Calculated properties

DFT-r2SCAN predicts that CdTb (space group Pm-3m, no. 221) has a bulk modulus −V(∂P/∂V) of 60.0 GPa.